First-principles data

- Mn diffusion along the coincidence interface of Cu(111) with Al-terminated wurtzite AlN(0001), near-coincidence 13:9 cell, rotated through 13.9°, AlN layer under -2.2% and -2.2% in-plane strain: RPBE (remark: the same calculation in r2SCAN missed its lab check; an idealized interface) migration energy of the substitutional manganese–copper vacancy complex along [-101] 0.69 eV, migration energy of the substitutional manganese–copper vacancy complex along [1-21] 0.69 eV